{"formula": "BaPtS6", "sg": "R-3", "xc": "r2SCAN", "enthalpy of formation [eV atom⁻¹]": -0.79}
{"formula": "Ca₂N (calcium subnitride)", "sg": "P3̄m1, #164", "xc": "r2SCAN+rVV10", "enthalpy of formation [eV atom⁻¹]": -0.93}
{"formula": "LiAg₃Br₄", "sg": "Pm3̄m, #221", "xc": "r2SCAN+rVV10", "enthalpy of formation [eV atom⁻¹]": -0.74}
{"formula": "Rb₇CaLu₆F₂₇", "sg": "Imm2, #44", "xc": "r2SCAN", "enthalpy of formation [eV atom⁻¹]": -3.86}
{"formula": "Pb2(CO3)F2", "sg": "Cm", "xc": "r2SCAN+rVV10", "enthalpy of formation [eV atom⁻¹]": -1.87}
{"formula": "Li₄Y₃S₅", "sg": "R3̄m, #166", "xc": "r2SCAN+rVV10", "enthalpy of formation [eV atom⁻¹]": -1.87}
{"formula": "La3AlP", "sg": "Cmcm", "xc": "r2SCAN", "enthalpy of formation [eV atom⁻¹]": -0.83}
{"formula": "LiIr₂B", "sg": "Fm3̄m, #225", "xc": "PBE", "enthalpy of formation [eV atom⁻¹]": -0.03}